First-principles data

Task: estimate the GGA-PBEsol result for Cd3 Hg4 S1 Te6 (Cm).
Answer: K_0 43 GPa

Task: estimate the SevenNet-0 (machine-learned potential) result for BaSrGe4Sb4 (P2/m).
Answer: K_0 27 GPa

Task: estimate the SevenNet-0 (machine-learned potential) result for Cu5 Ni3 Pt2 (P-6m2).
Answer: K_0 176 GPa

Task: estimate the MACE-MPA-0 (machine-learned potential) result for C1 Si2 Ti6 (P-62m).
Answer: K_0 142 GPa